## interstitial O in amorphous InGaZnO4 of low density (4.75 g/cm³), at a site where it rests at charge 0 as a peroxide ion, with O bonded to Ga at 1.94 Å, Zn at 2.21 Å, and O bonded to Ga at 2.05 Å, In at 2.21 Å, Fermi level at the conduction band minimum, against ½O2
HISS results
remark: a learned potential made the glass; not checked against measurements, and a related check on crystals missed; a single hole may be bound too weakly; one site in one model; includes a lasting rearrangement of the glass
E_f (q = -1): -0.94 eV

## Zr2Si (I4/mcm), Si on Zr's site paired with one Zr vacancy
DFT (r2SCAN) results
remark: not checked against measurements; its lowest form is Si vacancy plus 2 × Si on Zr's site; a lower path may exist; uses lower magnetic states in which it wasn't relaxed
activation volume of migration in the basal plane: 11.7 Å^3
Vineyard attempt frequency in the basal plane: 1.2 THz
magnitude of the imaginary frequency at the saddle point for basal-plane migration: 2.3 THz